First-principles data

formula; symmetry; theory; formation energy [eV per atom]
Mg4Hg3S6Se; R3m; vdW-DF3-opt1; -0.94